DFT results

When rutile NbO2 (P42/mnm, tetragonal) (at 9 GPa) is calculated with optB88-vdW, the N(E) within ~0.2 eV of E_F is 0.455 states/eV per atom.
We ran PBE on the barium tantalum oxide BaTaO3 (Pm-3m, cubic) (remark: doubtful) and found that its N(E) within ~0.2 eV of E_F is 0.243 states/eV per atom.